{"compound": "Cs3KV4N8", "space_group": "P-4m2", "method": "HSE06 hybrid DFT", "mixing enthalpy with respect to Fd-3m CsVN2 and Fd-3m KVN2 [meV per atom]": -1.949}
{"compound": "CsKV2N4", "space_group": "I-4m2", "method": "WC", "mixing enthalpy with respect to Fd-3m CsVN2 and Fd-3m KVN2 [meV per atom]": -1.871}